Compound; Symmetry; Theory; First-step mass loss due to Te release [%]
BiThTe2; P-3m1; r2SCAN+rVV10; 18.3
Ag3Hg2In3Te8; P-4; r2SCAN+rVV10; 4.9
Ga5As3Te3; Pmm2; r2SCAN+rVV10; 7.3